crystal  symmetry  case  theory  result
Mo1 Ta2 W2(110) surface  I4mm  6.8 Å film  PBE  mean NN distance 2.711 Å; geometric slab thickness excluding atomic radii 4.511 Å; shortest nearest-neighbor distance 2.638 Å
SnHfO3  R-3  sheet, 2 layers  HSE06@PBE  computed electronic band gap 3.3 eV
As2 Ba1 Co2 O8  R-3  -  r²SCAN+rVV10  net magnetization 0.5 μB/atom
ordered PtSi0.25Ge0.75  Pm  -  PBE  density of states within about 0.4 eV of the Fermi energy 0.260 states/eV per atom